Calculated properties

We ran r2SCAN ΔSCF on r2SCAN+rVV10 geometries on a Cl atom (bonded to Hf; accepting an H bond from O; one of 3 alike) of intact adsorbed HfCl4 on a-HfO2 (6.7 OH/nm²) (adsorption density 0.84 nm⁻²) (remark: its lab check passed, but had no case like this; one small patch, and a learned potential made the glass) and found that its Cl 2p3/2 binding energy (referenced to the vacuum level of the adsorbate-free surface, calibrated to one measured line) is 203.07 eV.

When (Al, Nb) co-doped Ruddlesden-Popper Sr4Ti3O10 (1 Al and 1 Nb on Ti sites per 2 formula units) (lowest arrangement found, stress-free, space group Cmmm, the ideal Ruddlesden-Popper cell's axes a ≤ b, single domain at 0 K and fixed strain) is calculated with r2SCAN+rVV10 with PBEsol's Born charges and ε∞ (remark: this method missed its lab check), the orientationally averaged static dielectric constant is 62.5, the static relative permittivity along the a axis is 80.6, the εb(0) is 80.6 and the εc(0) is 26.3.

We ran r2SCAN+rVV10 on a Si atom (in a molecule with no bond to the surface; bonded to O and 3 C) of intact adsorbed SiMe3(OMe) on α-cristobalite SiO2(101) with 4.9 single silanols per nm² (coverage 0.61 per nm²) and found that its Si–O bond length is 1.68 Å, its Si–C bond length is 1.86 Å and its Δz above the uppermost heavy atom of the adsorbate-free surface is 2.3 Å.

When rhombohedral Pd4Zr3 [#148] (r2SCAN-relaxed structure) is calculated with PBEsol + Boltzmann transport with a constant mean free path (remark: the same calculation in r2SCAN missed its lab check), the Hall carrier concentration nH at 295 K (from the magnitude of the mean RH) is 1.78 ×10²² cm⁻³ and the 295 K Hall mobility per nm of MFP is 1.63 cm²/(V s).

When gaseous SeMe(CF3)⁻ (doublet, in loosely held pieces, anion of: methyl(trifluoromethyl)selenium) is calculated with ωB97X-D3(BJ), the Hirshfeld atomic charge of Se is -0.57 e and the net Hirshfeld spin population at the Se site is 0.00.

We ran DFT-r2SCAN on Al_{Ga}–H_{i} in wurtzite gallium nitride [#186] (global-minimum configuration found for each charge state) (remark: not checked against measurements) and found that its (−/+) CTL above the VBM is 2.16 eV, its pressure coefficient of the (+1/-1) transition level relative to the valence band maximum is -11 meV/GPa and its linear pressure coefficient of E_CBM − ε(+1/-1) is 47 meV/GPa.

We ran PBEsol ΔSCF on r2SCAN+rVV10 geometries on a Hf atom (in C6H18HfN3; bonded to 3 N, and to 2 N of the surface) of the adsorbed product of the step N-H* + Hf(NMe2)4 → N-Hf(NMe2)3* + HNMe2 on amorphous Si3N4 with 4.3 NH2 and 4.3 NH per nm² (coverage 0.86 per nm²) (remark: its lab check passed, but had no case like this; one small patch, and a learned potential made the glass; the surface is metastable, as it has a lower form; its calibration, in a metal, may not carry over; the product may have lower forms; less sure for a transition metal in a compound) and found that its Hf 4f7/2 binding energy (referenced to the vacuum level of the adsorbate-free surface, calibrated to one measured line) is 19.43 eV.

When (Zn, Ti)-codoped w-AlN with Zn on 8.33% and Ti on 8.33% of cation sites (relaxed lattice parameters and positions (zero stress), one Al40Zn4Ti4N48 SQS, no configurational averaging) is calculated with DFT-r2SCAN (remark: the same calculation in r2SCAN+rVV10 missed its lab check), the in-plane optical dielectric constant (perpendicular to c) is 4.68 and the extraordinary component of the high-frequency dielectric tensor, E ∥ c is 5.08.

We ran transition-state theory on rev-vdW-DF2//r2SCAN+rVV10 on dichlorobis(cyclopentadienyl)hafnium adsorbed on a full inhibitor layer of aniline (bound by aniline → C6H6N* + ½ H2; 1.9 per nm²) on bare Ru(0001) surface (1.57 nm² periodic slab model) (remark: not checked against measurements; with estimated vibrations) and found that its Arrhenius activation energy for molecular desorption (250 °C) is 0.91 eV, its log10 of the molecular desorption rate constant in s⁻¹ at 150 °C is 7.7, its log10 of the molecular desorption rate constant in s⁻¹ at 250 °C is 9.8 and its log10 of the molecular desorption rate constant in s⁻¹ at 350 °C is 11.2.

We ran LAK on r2SCAN geometries on an In atom (bonded to 5 O at 2.13 to 2.54 Å) in amorphous indium gallium zinc oxide with an atomic ratio of In:Ga:Zn = 5:1:6 (non-defective cell, melt-quench realization 2) (remark: such values missed their lab check, which had only other elements; a learned potential made the glass) and found that its C_Q(¹¹⁵In) is -184 MHz.

When dissociation of adsorbed SiClOH into SiOH* and Cl* on Si-terminated t-MoSi2(112) (tetragonal) is calculated with harmonic transition-state theory on optB88-vdW//rev-vdW-DF2 (remark: the same calculation in rev-vdW-DF2 missed its lab check on barriers), the log10(kf/s⁻¹) at 200 °C is 9.2, the log10(kf/s⁻¹) at 300 °C is 9.9 and the log10(kf/s⁻¹) at 400 °C is 10.4.

When the Σ67 (776)[1-10] symmetric tilt grain boundary in bcc Mo is calculated with RPBE (remark: the same calculation in r2SCAN missed its lab check), the GBE (grain boundary energy) is 1.886 J m-2.

When the transition state of the gas-phase reaction CoCp(CO) + Si(OH)2(OSiH3)2 → CoH(OSi(OH)(OSiH3)2)Cp(CO) (singlet path; second reactant: a molecular model of a geminal silanol; surface modeled: silica) is calculated with ωB97X-D3(BJ), the imaginary-mode wavenumber (magnitude) is 1218 cm-1 and the Hirshfeld partial charge summed over the first reactant's atoms is 0.19 e.

We ran r2SCAN molecular dynamics on the recoil ejection of AlF from the surface of fluorinated α-Al2O3(1-102), with 8.2 terminal F and 8.2 bridging F per nm² (kick along the outward normal to the group AlF as a whole with ligands that it shared with its neighbours, which has 5 Al-O and 2 F-Al bonds to the surface and whose Al lies 3.19 Å below the highest atom, 1.22 nm² cell at 0 K, one trajectory after a recoil of 21.16 eV) and found that its pull-back force on AlF at 5.82 fs is 9.25 eV/Å, its pull-back force on AlF at 12.35 fs is 9.88 eV/Å, its pull-back force on AlF at 20 fs is 5.90 eV/Å, its pull-back force on AlF at 28.07 fs is 2.31 eV/Å, its pull-back force on AlF at 37.5 fs is 1.79 eV/Å and its pull-back force on AlF at 47.71 fs is 1.32 eV/Å.

When diamond (Fd-3m) with N on 1.56% of the C sites (2.8×10²¹ cm⁻³) (periodic array of neutral dopants, at the undoped r2SCAN lattice, site symmetry 3m, no spin-orbit coupling) is calculated with LAK on r2SCAN geometries (remark: not checked against measurements; other states lie between the host-like edges), the calculated bandgap shift upon doping, measured between the host-like band edges is -0.081 eV.

When the point defect Cl_{i} in cubic STO (Δμi = 0 for all elements, relative to the elemental phases) is calculated with r2SCAN with HSE06 band edges (remark: a lower state may be missing; the guest may have taken a host atom's site; not checked against measurements), the midgap formation energy is 3.84 eV and the most stable charge state with the Fermi level at midgap is 1 e.

When a Ga atom (neighbours O at 1.81, 1.85, 1.85 and 1.94 Å; H at 2.18 Å; nearest metal Ga at 2.73 Å; 2.18 Å from the defect) at interstitial H (charge 0; as H on metal; nearest metals Ga at 2.2 Å, Ga at 2.9 Å, In at 3.1 Å, Ga at 3.3 Å and Ga at 3.3 Å) in amorphous In-Ga-O with In:Ga = 1:5 is calculated with HSE06 on r2SCAN geometries (remark: a learned potential made the glass; the structure isn't a minimum in HSE06; this method's Ga and In couplings were 30 to 70% too small in two measured radicals; the isotropic part lacks core polarization; this form is never the stable one in HSE06), the isotropic average Tr(A)/3 of the ⁶⁹Ga hyperfine tensor is -123 MHz, the gallium-69 principal hyperfine value of least magnitude is -107 MHz, the ⁶⁹Ga hyperfine principal value (intermediate in magnitude) is -129 MHz and the principal ⁶⁹Ga hyperfine coupling constant of largest magnitude is -133 MHz.

We ran a mean-field microkinetic model on rev-vdW-DF2 (worse than guessing on published processes) on thermal ALD of NiAl on Al/Ni-terminated NiAl(110) from Ni(Me-amd)2, then Al(CH3)2Cl, then H2 (doses: 10 Pa for 2 s then 100 Pa for 10 s then 100 Pa for 10 s, with 5 s purges, Me-amd: N,N'-dimethylacetamidinate) (remark: this model missed its lab check; growth from the precursor alone may be false; the precursor already loosens a ligand as it lands; the model has no sink for the precursor's carbon, so any that stays limits growth; unlimited, CVD-like growth from an endless supply of gas, off the film's composition, with solid C favoured) and found that its net Al GPC at 200 °C is 4.1 atoms/nm², its net Ni GPC at 200 °C is 930 atoms/nm², its net Al GPC at 300 °C is 340 atoms/nm² and its net Ni GPC at 300 °C is 8600 atoms/nm².

When the O-site N dopant in low-density a-InGaZnO4 (5.24 g/cc) (Fermi level at the conduction band edge, reference states ½N2 and ½O2, oxygen site with original nearest neighbors Ga (1.82 Å) and In (2.15, 2.19 Å)) is calculated with DFT-r2SCAN (remark: a learned potential made the glass; not checked against measurements, and a related check on crystals missed; one site in one model), the ΔEf (charge +1) is 6.12 eV and the ΔEf (charge -1) is 4.59 eV.

We ran transition-state theory on ωB97M(2)//PBE0-D3(BJ) on the gas-phase reaction SiMe3(NEt2) → SiMe3(NHEt) + C2H4 (remark: not checked against measurements) and found that its log10 k∞ (s⁻¹) at 200 °C is -17.9, its log10 k∞ (s⁻¹) at 300 °C is -12.5 and its log10 k∞ (s⁻¹) at 400 °C is -8.6.

We ran rev-vdW-DF2//r2SCAN+rVV10 on CF2 on OH-terminated 4H-SiC(0001), all top-layer Si dangling bonds capped by OH (coverage 1.02 per nm², reacted: CHF2 (with H from the surface, on O)) (remark: not checked against measurements; an idealized termination; other products may be lower) and found that its reactive adsorption energy from the gas (negative if exothermic) is -2.40 eV.

When an Ru atom inserted into amorphous Y2Si2O7 (charge state +2, averaged over cells) is calculated with DFT-r2SCAN (remark: a learned potential made the glass), the Ru Bader charge, transition-state configuration of migration is 1.04 e, the total magnetic moment at the transition state of migration is 2 μ_B, the nearest-neighbor distance of Ru at the transition state of migration is 1.99 Å and the deformation energy of the glass at the diffusion transition state is 3.65 eV.

When the point defect V_{O} in monoclinic zirconium dioxide [#14] (charge -1, spin 1/2, on the O site with 4 Zr at a mean 2.21 Å, about C1 symmetry, nucleus: O with 4 Zr at 2.13 to 2.30 Å, 3.94 Å from the atom with the most spin) is calculated with r2SCAN on HSE06 geometries (remark: in a test radical the isotropic part was over 25% off the all-electron value), the isotropic hyperfine parameter a for ¹⁷O is -5.11 MHz and the ¹⁷O dipolar hyperfine coupling T (A∥ = a_iso + 2T) is -3.50 MHz.

We ran LAK on MgAl2Si2 [P-3m1] (r2SCAN structure) and found that its Sharvin conductance per unit area through the (0001) plane is 0.0668 ×10¹⁵ S/m², its Sharvin conductance per unit area through the (10-10) plane is 0.0442 ×10¹⁵ S/m², its Sharvin conductance per unit area through the (11-20) plane is 0.0438 ×10¹⁵ S/m² and its Sharvin conductance per unit area through the (10-11) plane is 0.0505 ×10¹⁵ S/m².